First-principles data

With LDA, we obtain for Ga5MoNiTi in Pmm2 (remark: doubtful: it includes the strain energy of another functional's geometry) a formation energy of -0.32 eV per atom.
With MACE-MPA-0 (machine-learned potential), we obtain for Cr3Ge2Mn3 in R32 a formation energy of -0.11 eV per atom.
With r²SCAN, we obtain for Hg4SSe3 in Pmm2 a formation energy of -0.24 eV per atom.
Calculations on Pb2Zn2S3Se in R3m with MACE-MPA-0+D3(BJ) (machine-learned potential) yield a formation energy of -0.55 eV per atom.
Calculations on chromium gallium carbide MAX phase with HSE06 yield a formation energy of 0.37 eV per atom.
Calculations on S4Sn2Te2V in Cm with LDA (remark: doubtful: it includes the strain energy of another functional's geometry) yield a formation energy of -0.44 eV per atom.
Calculations on AuCuK2Te2 in C2/m with HSE06 yield a formation energy of -0.74 eV per atom.
With PBEsol, we obtain for B4Fe2Mn in Immm a formation energy of -0.41 eV per atom.
Calculations on Co2FeMnPd8 in P-31m with r²SCAN yield a formation energy of -0.10 eV per atom.
With PBEsol, we obtain for Nb5Pt3 in P-4m2 a formation energy of -0.48 eV per atom.
Calculations on Al3O14SbSi2Sr3 in P321 with r²SCAN yield a formation energy of -3.15 eV per atom.
With PBEsol, we obtain for Al3Ir3Ti2 in R-3m a formation energy of -0.67 eV per atom.
Calculations on Pt2Sc3Zr in P4/mmm with MACE-MPA-0 (machine-learned potential) yield a formation energy of -0.83 eV per atom.
Calculations on CrPSe3 in C2/m with r²SCAN (remark: doubtful: it includes the strain energy of another functional's geometry) yield a formation energy of -0.39 eV per atom.
Calculations on BaCl6Te in C2 with r²SCAN yield a formation energy of -1.49 eV per atom.
With rev-vdW-DF2, we obtain for Mo2NbSe2Te4 in P3m1 a formation energy of -0.40 eV per atom.